Computed values

Compound	System	Functional	Ground-state q_Bader(Ru) [e]	Bader charge of Ru with the core hole (hole charge included) [e]
Ru(0001) with one hcp-bound O atom per four top-layer Ru atoms (2×2 periodicity)	surface Ru atom (bonded to H and 9 Ru; 1.2 Å below the adsorbate-free surface's top heavy atom) beside intact adsorbed butanal, coverage = 0.99/nm2	r2SCAN on r2SCAN+rVV10 geometries	0.04	-0.24